First-principles data

Calculations on a film of tetragonal BaAu₂O₄(110) on rhombohedral Al₂O₃(011̄2) with r²SCAN+rVV10 with HSE06 band edges yield a valence band offset E_v(BaAu₂O₄) − E_v(Al₂O₃) of 1.45 eV and a conduction band offset E_c(BaAu₂O₄) − E_c(Al₂O₃) of -3.75 eV.

Calculations on orthorhombic K₂Se₃(100) on trigonal La₂O₂S(011̄1) with r²SCAN+rVV10 yield a work per unit area to separate the interface into two free surfaces of 0.371 J m⁻², a smallest cross-interface atomic separation of 2.46 Å and an interfacial dipole shift of 0.581 eV.

With r²SCAN+rVV10, we obtain for tetragonal Ta₂B(101) on cubic GaN(110) a smallest cross-interface atomic separation of 2.04 Å and an interfacial dipole shift of -0.512 eV.

With DFT-r2SCAN, we obtain for the interface between YAs and GaSb(110) an interface energy of 0.105 J m⁻².

With DFT-r2SCAN, we obtain for SrCd₂Ga₂ (101) in I4/mmm a surface energy σ of 0.92 J m⁻².

With r²SCAN+rVV10, we obtain for W(110) on Ta-terminated ε-TaN-type TaN(0001) a reversible work per unit area to separate the interface into two free surfaces of 6.27 J m⁻², a work of adhesion (capped at twice the metal surface energy) of 6.27 J m⁻², a Young–Dupré contact angle of 53.0 ° and an interfacial separation of 2.26 Å.

With r²SCAN+rVV10, we obtain for orthorhombic Bi₂Al₄O₉(010) on monoclinic Ga₂O₃(100) a work per unit area to separate the interface into two free surfaces of 0.347 J m⁻², a smallest cross-interface atomic separation of 2.08 Å and an interfacial dipole shift of -0.947 eV.

Calculations on orthorhombic RuSb₂(110) on monoclinic Ca₃WO₆(010) with r²SCAN+rVV10 yield a work per unit area to separate the interface into two free surfaces of 0.810 J m⁻², a smallest cross-interface atomic separation of 2.03 Å and an interfacial dipole shift of 0.551 eV.

Calculations on the junction between Al₀.₉₃₇₅In₀.₀₆₂₅P and Ga₀.₆₂₅In₀.₃₇₅P on Al₀.₅₆₂₅Ga₀.₄₃₇₅As(001) with HSE06+SOC yield a conduction band offset E_c(Ga0.625In0.375P) − E_c(Al0.9375In0.0625P) of 0.449 eV, a valence band offset E_v(Al0.9375In0.0625P) − E_v(Ga0.625In0.375P) of -0.419 eV, a computed bandgap of Al0.9375In0.0625P of 1.90 eV and a computed bandgap of Ga0.625In0.375P of 1.93 eV.

Calculations on the cubic TiN(100)/orthorhombic ScAlN₂(100) [wurtzite (11-20)] interface with r²SCAN+rVV10 with HSE06 band edges (remark: this method failed a lab check: a barrier's change between two metals on one substrate) yield an n-type barrier height of 1.57 eV and a p-type barrier height of 2.64 eV.

Calculations on W3Tc on amorphous HfO2 with DFT-r2SCAN (remark: a learned potential made the glass) yield an electrode work function (WF) after interface cleavage of 4.26 eV and an unrelaxed work of adhesion of 2.90 J m⁻².

With r²SCAN+rVV10 with HSE06 band edges, we obtain for a film of hexagonal BN(0001) on tetragonal CaMoO₄(101) a valence band offset E_v(BN) − E_v(CaMoO₄) of 0.260 eV and a conduction band offset E_c(BN) − E_c(CaMoO₄) of 0.958 eV.

With r²SCAN+rVV10, we obtain for hexagonal BN(0001) on cubic SrO(100) a work per unit area to separate the interface into two free surfaces of 0.370 J m⁻², a smallest cross-interface atomic separation of 3.23 Å and an interfacial dipole shift of -0.244 eV.

With r²SCAN+rVV10, we obtain for Pm-3m Ti3AlC(100) on Pm-3m SrMg(100) a work per unit area to separate the interface into two free surfaces of 2.00 J m⁻², a smallest cross-interface atomic separation of 2.12 Å and a contact potential V_c of 0.912 eV.

With DFT-r2SCAN, we obtain for a Be₃Ru/amorphous Al₂O₃ gate stack (remark: a learned potential made the glass) an electrode work function (WF) after interface cleavage of 4.05 eV and an unrelaxed work of adhesion of 2.79 J m⁻².

Calculations on the a-SiO₂/a-HfO₂ interface with In–Po oxide interlayer (cation ratio 75:25) with DFT-r2SCAN (remark: a learned potential made the glass) yield a thickness increase of 2.56 Å and a relative energy per cation (crystalline oxide = 0) of 0.215 eV.